- ordered Hg₀.₇₅Cd₀.₂₅S (space group #121), V(S) center: DD-RSH-CAM (remark: further charges may be stable) (2+/1+) level relative to the valence band maximum 0.98 eV, (2+/1+) level's depth below the conduction band minimum 0.01 eV, (1+/0) level relative to the valence band maximum 0.99 eV, (1+/0) level's depth below the conduction band minimum 0.00 eV
- SmCoSi₂ (space group #63), (001) face, SmCoSi₂-terminated, with SmCoSi₂ beneath: r2SCAN γ_surf 1.55 J/m²
- LiNb₃O₈ (space group #14), (001) face, O-terminated, with O beneath: r2SCAN energy of occupied surface states above the valence band maximum 0.18 eV, scalar surface stress ½ Tr f (positive if tensile) 0.1 N/m
- ScInO3 (space group R-3), (01-12) surface, ending in 2 O over ScIn: r2SCAN out-of-plane displacement of outer oxygen atoms (positive away from the slab centre) -0.07 Å
- wurtz-kesterite Ag₂CdSnS₄, Cr(Sn) center: r2SCAN+rVV10 with HSE06 band edges E_ZPL (electron capture, initial charge +1) 1.29 eV, relaxation energy for electron capture in charge state +1 0.15 eV, average phonon energy for electron capture in charge state +1 40 meV, lower bound on the Huang–Rhys factor S for electron capture in charge state +1 3.7, classical barrier for nonradiative electron capture in the +1 charge state 2.18 eV, photoluminescence peak energy for radiative recombination of a conduction-band electron with the defect in charge state +1 1.14 eV
- Co7Ni (space group Fm-3m), (111) surface, ending in Co3Ni over 4 Co: r2SCAN work function Φ 4.98 eV
- BaCu2GeSe4 (space group P3121), Sb on Ge's site, in the growth that favours it most: r2SCAN+rVV10 with HSE06 band edges defect formation energy at mid-gap 0.99 eV
- delafossite AgAlO₂ (space group #166), Sr(Ag) center, chemical potentials set by the host's decomposition products: r2SCAN with HSE06 band edges defect formation energy at mid-gap 3.58 eV
- Rh3PdIn4 (space group R-3m), (0001) surface, ending in Pd over In and, on the other side, ending in In over Rh and In: r2SCAN mean surface excess energy per unit area 1.18 J/m², isotropic part of the mean tensile surface stress 2.5 N/m
- cubic La₂O₃ (space group #206), V(O) center: r2SCAN with HSE06 band edges (2+/1+) level relative to the valence band maximum 2.97 eV, (2+/1+) level's depth below the conduction band minimum 1.96 eV, (1+/0) level relative to the valence band maximum 4.13 eV, (1+/0) level's depth below the conduction band minimum 0.79 eV, (0/1-) level relative to the valence band maximum 4.42 eV, (0/1-) level's depth below the conduction band minimum 0.51 eV
- SrFe₂OS₂ (space group #59), (011) face, FeS₂-terminated, with Sr beneath: r2SCAN m_loc of the uppermost Fe sites 2.94 μB
- HgCd2SeS2 (space group Cmc21), (100) surface, ending in HgSe over CdS, from the bulk band edges: r2SCAN+rVV10 electron affinity (EA) 5.14 eV